Pb2SeTe in P4/mmm, -0.75% uniaxial strain along [110]; GFN1-xTB (tight binding) (remark: without LO-TO splitting); maximum zone-center phonon frequency (no LO-TO splitting): 98 cm⁻¹
hcp Sc in P63/mmc; PBEsol; bulk resistivity × MFP, basal plane: 13.54 10⁻¹⁶ Ω m²; (ρλ)_c: 5.100 10⁻¹⁶ Ω m²